Crystal	Symmetry	Case	Method	Remark	Result
PtPdSi	I-4m2	Au on the Pt site, substitution level 1/8	vdW-DF-cx	doubtful: it includes the strain energy of another functional's geometry	substitution energy 1.38 eV
CsKH2F4	I422	(100) surface, 11.9 Å film	DFT (PBEsol)	doubtful: the cells may differ in a second way, such as a distortion that only some of them made, so their differences needn't come from the stated change	shortest distance between two atoms 1.100 Å
GaAl5As6	P3m1	neutral Ga-on-As antisite (site 1 of 6), calculated in a cell of 48 atoms	DFT (PBEsol)	-	calculated gap between filled and empty levels 0.000 eV
YZnAsO	P4/nmm	(100) surface plane, t_film = 5.9 Å	HSE06@PBE	-	ionization potential 3.94 eV